Computed values

compound	symmetry	case	theory	remark	result
Au_4 on clean Ge(100)-p(2×2) with buckled dimers	-	most stable structure located, not reacted with the substrate	PBEsol	the same calculation in r2SCAN+rVV10 missed its lab check; may include a change of the surface itself; an atom lies within the surface; rests on an intact structure that is metastable against reacting with the surface; the flat form isn't level	binding energy of one atom to the rest of the adsorbed cluster, relative to an isolated adatom (positive if bound) 0.63 eV
the reaction SiCl3N(CH3)2* → SiCl2N(CH3)2* + Cl* on Si-terminated NbSi2(10-12)	-	-	r²SCAN+rVV10//rev-vdW-DF2	not checked against measurements	reaction energy at infinite separation of the adsorbed species -1.59 eV
t-ZrO₂:Ba (P42/nmc) with 6.25% Ba on the cation sublattice and 3.12% charge-compensating V_O on the O sublattice	-	polar-phase (001) in-plane lattice, ε∥ = -2%, this phase in its lowest-energy epitaxial orientation, single quasirandom Zr₃₀Ba₂O₆₂ supercell	r²SCAN+rVV10	the tetragonal cell is distorted, and is tetragonal only on average	Bader charge of Ba (average) 1.55 e; Bader charge of Zr (average) 2.68 e; Bader charge of O (average) -1.35 e
pristine Ru(0001)	-	surface Ru atom (bonded to 9 Ru, and to 2 C of the adsorbate; 0.1 Å above the adsorbate-free surface's top heavy atom) beside intact adsorbed acetylacetone (enol), adsorbate coverage of 0.99 per nm²	r²SCAN+rVV10	-	shortest Ru–Ru bond 2.64 angstrom; d_max(Ru–Ru) 2.80 angstrom; minimum Ru–C bond distance to the adsorbed species 2.18 angstrom; maximum bond length r_max(Ru–C_ads) 2.26 angstrom
amorphous InGaZnO_x (In/Ga/Zn molar ratio 2/2/1)	-	O atom (bonded to 2 In and 2 Ga; 3.56 Å from the defect) at interstitial H (charge -1; as H on metal; nearest metals Zn at 1.6 Å, In at 2.3 Å, In at 2.6 Å, Ga at 3.4 Å and In at 3.6 Å)	r2SCAN	not checked against measurements; a learned potential made the glass; usually not the lowest form at this charge; without the cell's charged background, about 0.2 eV higher per unit of positive charge; with the core hole its sign may differ	initial-state contribution to the O 1s binding energy shift from the average over O atoms in the defect-free film -0.03 eV; defect-induced initial-state shift in the O 1s binding energy of the same atom -0.18 eV
gas-phase reaction TeCl(NiPr2) → TeCl + NiPr2	-	-	a collision-limit estimate on PBE0-D3(BJ)	not checked against measurements; spin-orbit coupling is treated only roughly	log10 of an upper bound on the high-pressure rate constant in s⁻¹ at 200 °C -2.0; log10 of an upper bound on the high-pressure rate constant in s⁻¹ at 300 °C 1.7; log10 of an upper bound on the high-pressure rate constant in s⁻¹ at 400 °C 4.2
HF-induced splitting of Sc(OH)F(H₂O)-OSc(OH)₂(H₂O) (Sc₂O₃ model cluster) at its Sc–O bond with H₃O⁺ as co-reactant under aqueous conditions	-	with 3 extra waters treated explicitly, 1 mol L⁻¹ preassembled etchant, metal first coordinates the incoming group	ωB97M-V/C-PCM//B3LYP-D4	this method missed its lab check; includes the metal's uptake of water; the metal may hold too few waters; forms with a further bridge, which can be much lower, were left out	relative Gibbs energy of the pre-reactive complex (25 °C, separated reactants as zero) -177.8 kJ/mol; Gibbs free energy of the first transition state (Sc-F bond formation) relative to the separated reactants at 25 °C -178.1 kJ/mol; Gibbs energy with respect to the infinitely separated reactants of the intermediate with the bond intact and a new group other than water coordinated to the metal at 25 °C -244.2 kJ/mol; ΔG of TS2 vs. separated reactants (Sc–O cleavage, 25 °C) -186.1 kJ/mol; Gibbs free energy change from the separated reactants to the product complex at 25 °C -227.8 kJ/mol
encounter complex for gas-phase formation of Zr(N(CH₃)₂)F₃ and SiH₃F from ZrF₄ and SiH₃N(CH₃)₂ by ligand exchange	-	spin-zero state	PBE0-D3(BJ)//ωB97X-D3(BJ)	not checked against measurements	298 K enthalpy referenced to the isolated reactants -77.6 kJ/mol
amorphous SiO₂ with 4.1 OH per 100 Å² of surface	-	tetrakis(ethylmethylamido)hafnium adsorbed on a full inhibitor layer of (dimethylamino)trimethylsilane (bound by SiMe3(NMe2) + H* → SiC3H9* + C2H7N; 2.8 per nm²), A = 1.45 nm² per cell	transition-state theory on HSE06-D3(BJ)//r²SCAN+rVV10	not checked against measurements; one patch of a glass that a learned potential made; the slab has a lower form; with estimated vibrations	log10 of the rate coefficient for molecular desorption in s⁻¹ at 150 °C 12.6
MoCl adsorbed on Mo(321) precovered with 16.2 Si per nm²	-	1.11 nm² cell	RPBE//rev-vdW-DF2	the same calculation in rev-vdW-DF2 missed its lab check on clean surfaces	ΔEf (vs. Mo(s), HCl(g), H₂(g)) -1.16 eV
Al(N(CH₃)₂)2Cl on Al/Co-terminated CoAl(110)	-	-	rev-vdW-DF2	this method missed its lab check on binding energies	free energy of adsorption with harmonic vibrational contributions at 200 °C and 10 Pa -1.05 eV; free energy of adsorption with harmonic vibrational contributions at 300 °C and 10 Pa -0.74 eV; free energy of adsorption with harmonic vibrational contributions at 400 °C and 10 Pa -0.43 eV
a free-standing (100) film of 8 cation layers cut from tetragonal (P42/nmc) HfO2	-	indexed on a 3.6 × 3.6 × 5.2 Å cell, with 3 H2O taken up on each face per 37 Å² cell	r²SCAN+rVV10	not checked against measurements; it may have no barrier to the lower form; only metastable	excess energy over the bulk monoclinic (P21/c) polymorph and free H₂O molecules at 0 K 79.7 meV per cation; excess energy over the most stable geometry identified for the same slab 41 meV per cation
an isolated pair of neutral Tc and W atoms	-	lowest electronic state found, spin-unrestricted	scalar-relativistic LDA	unlike r2SCAN's	twice the total spin projection (2S_z) at 0.8 Å 1
gas-phase dissociation Te(OH)(OiPr) → Te(OH) + OiPr	-	-	CCSD(T)//ωB97X-D3(BJ)	not checked against measurements	BDE at 0 K 2.56 eV
the gas-phase dissociative ionization e⁻ + VOBr → VO + Br⁺ + 2 e⁻	-	-	r²SCAN-D4//ωB97X-D3(BJ)	not checked against measurements	thermodynamic energy threshold E_thr at 0 K 15.49 eV
dinickel silicide (Ni₂Si)	Pnma	phosphorus-for-silicon substitution	r2SCAN	not checked against measurements	defect formation energy relative to the lowest-energy P site at the Ni-rich limit where a native defect becomes spontaneous 0.00 eV; defect formation energy relative to the lowest-energy P site at the Si-rich limit where a native defect becomes spontaneous 0.00 eV; formation energy relative to the most stable P site, at the midpoint of the chemical potential range 0.00 eV
scandium trialuminide (Al₃Sc)	Pm3̄m	lithium diffusing by the vacancy mechanism, on the Al sublattice, in a pair with one Al vacancy	RPBE on r²SCAN geometries	the same calculation in r2SCAN missed its lab check	extrinsic diffusion activation energy (fixed vacancy concentration) 1.05 eV
amorphous Ga-Zn oxide (Ga:Zn = 1:5)	-	O atom (bonded to 1 Ga and 3 Zn; 2.81 Å from the defect) at an O vacancy holding one H (charge +1; as H on metal; the missing O was bonded to 1 Ga and 3 Zn; nearest metals Zn at 1.5 Å, Zn at 2.1 Å, Zn at 2.1 Å, Ga at 2.4 Å and Zn at 3.4 Å)	HSE06 on r²SCAN geometries	such values missed their lab check; a learned potential made the glass	C_Q (e²qQ/h) of ¹⁷O -3.70 MHz
amorphous InGaZnO4	-	O atom (bonded to 4 Zn; 2.85 Å from the defect) at an O vacancy holding one H (charge -1; as H on metal; the missing O was bonded to 1 Ga and 2 Zn; nearest metals Zn at 1.9 Å, Ga at 2.0 Å, Zn at 2.1 Å, Ga at 2.6 Å and Zn at 2.9 Å)	HSE06 on r²SCAN geometries	such values missed their lab check; a learned potential made the glass; metals trap two of the electrons, and in HSE06 such forms are almost never as stable as charge +1; includes a lasting rearrangement of the glass	C_Q (e²qQ/h) of ¹⁷O -1.91 MHz
substitutional fluorine impurity (F_O) in an amorphous oxide of In and Zn in the atomic ratio 1:2	-	charge -1, as a fluoride ion, with two electrons trapped near it, with F bonded to Zn at 2.01 Å, In at 2.19 Å, Zn at 2.24 Å	r2SCAN	a learned potential made the glass; in a larger cell the conduction band may take its electrons	largest harmonic vibrational wavenumber with only the defect atoms free to move 337 cm-1; net Bader charge of that fluorine atom -0.81 e
bulk Ni	Fm-3m	etch reaction Ni(s) + 2 Hhfac(g) → Ni(hfac)2(g) + H2(g)	rev-vdW-DF2//r²SCAN+rVV10	only r2SCAN+rVV10 has a lab check's verdict; a structure isn't fully relaxed; another spin state is close in energy	overall ΔE per removed atom 0.35 eV
an adlayer of atomic Cl on Hf/N-terminated HfN(100)	-	1.03 nm² cell	optB88-vdW//rev-vdW-DF2	not checked against measurements; the program warned about an electronic state	E_form per adsorbate (mean, 8.8 nm⁻², Cl₂(g) reference) -3.05 eV; E_form per adsorbate (mean, 9.7 nm⁻², Cl₂(g) reference) -2.88 eV; E_form per adsorbate (mean, 10.7 nm⁻², Cl₂(g) reference) -2.62 eV
monoclinic HfO2(001) between TiN(111) electrodes	-	O atom (bonded to 2 Hf at 2.11 to 2.36 Å and 3 Ti at 2.12 to 2.38 Å; 1.4 Å outside the electrode's outer plane) in a stack	r²SCAN ΔSCF	atoms' shifts narrowly missed their lab check; one small model of the interface; the shift's zero is unsure by a few tenths of an eV	O 1s binding energy shift relative to the average in monoclinic HfO₂(001) at 3 to 5.5 Å from the metal 0.17 eV
monoclinic (P21/c) ZrO2 with Ti on 12.5% of the cation sites	-	stress-free, one quasi-random Zr28Ti4O64 cell	r2SCAN	not checked against measurements	calculated E_gap (counting any defect levels) 3.4 eV
the Rh vacancy on Rh/Si-terminated B20 RhSi(100)	-	ideal cut, lowest-energy termination	RPBE	not checked against measurements	effective energy of formation at 300 °C with respect to the bulk stoichiometric crystal 1.02 eV
W-doped Cu(111) (one substitutional dopant, site 4.1 Å below the surface)	-	-	r²SCAN+rVV10 on rescaled rev-vdW-DF2 geometries	the same calculation in rev-vdW-DF2 missed its lab check on pure metals	substitution energy E_sub (W on the Cu site, elemental solid reference states) 2.36 eV
thermal ALD process for MoSi₂ with MoOCl₄ as the first precursor and Si₂H₆ as the second reactant on Si-terminated tetragonal MoSi₂(112)	-	doses: 10 Pa for 2 s then 100 Pa for 10 s, with 5 s purges	a mean-field microkinetic model on rev-vdW-DF2 (worse than guessing on published processes)	this model missed its lab check; some by-products' volatility is assumed; saturation is unsure, as dense layers rebuild the surface; no growth of MoSi2, with solid SiO2 favoured; that may be false, as this functional puts deposition too far uphill; not yet steady	net Mo GPC at 100 °C 0.00 atoms/nm²; net Si GPC at 100 °C -0.014 atoms/nm²; net Mo GPC at 200 °C 0.00 atoms/nm²; net Si GPC at 200 °C 0.00 atoms/nm²
cadmium telluride (CdTe)	F4̄3m	under [100] uniaxial tensile stress	PBEsol	the same calculation in r2SCAN missed its lab check; in r2SCAN an instability sets in before the peak	theoretical tensile strength, taken at the first true-stress peak 12.0 GPa
Mg and Zr co-doped wurtzite AlN (8.33% and 8.33% of cation sites, respectively)	-	(0001)-oriented film at -1% biaxial strain, single Al₄₀Mg₄Zr₄N₄₈ special quasirandom structure, monodomain	PBEsol	not checked against measurements	elastic stiffness C11 342 GPa; elastic stiffness C12 149 GPa; elastic stiffness C13 117 GPa; elastic stiffness C33 304 GPa; elastic stiffness C44 93 GPa
amorphous Al₂O₃ with 7.2 OH per 100 Å² of surface	-	reaction Mo(CO)6 → Mo(CO)5* + CO at a full inhibitor layer of benzenethiol (bound by PhSH + OH* → C6H5S* + H2O; 2.7 per nm²), less one molecule per cell,, A = 1.11 nm² per cell	ωB97M-V//r²SCAN+rVV10	not checked against measurements; one patch of a glass that a learned potential made; the slab has a lower form	ETS relative to the separated reactants 0.79 eV; activation energy from the adsorbed state 1.51 eV; ΔEr for forming the adsorbed products from the non-interacting reactants 0.42 eV; ΔEr for non-interacting reactants going to non-interacting products 0.44 eV
the gas-phase dissociative ionization e⁻ + TaCl4(OCH2CF3) → TaCl4 + OCH2CF3⁺ (rearranged) + 2 e⁻	-	-	r²SCAN-D4//ωB97X-D3(BJ)	not checked against measurements	thermodynamic energy threshold E_thr at 0 K 11.94 eV
amorphous WO₃ with 4.1 OH/nm² (model of the native oxide on W)	-	reaction Hf(NMe2)4 → HfC8H24N4(H2)* (in which the surface's O-H bond parts, with what it took from the surface in brackets; Hf(NMe2)4 = tetrakis(dimethylamido)hafnium) at a full inhibitor layer of (dimethylamino)trimethylsilane (bound by SiMe3(NMe2) + H* → SiC3H9* + C2H7N; 2.7 per nm²), less one molecule per cell,, supercell area 1.46 nm², p_gas = 10 Pa	transition-state theory on optB88-vdW//r²SCAN+rVV10	not checked against measurements; an unconfirmed saddle; one patch of a glass that a learned potential made; with estimated vibrations	Arrhenius activation energy of the surface reaction starting from the adsorbed state at 250 °C 1.25 eV; log10 of the first-order rate constant for reaction of the adsorbed species, in s⁻¹, at 250 °C -2.5; log10(k_−1/s⁻¹) for the reverse step at 250 °C 4.3; log10 of the site-normalized forward reaction rate in s⁻¹ at 250 °C, treating the reaction as irreversible -8.6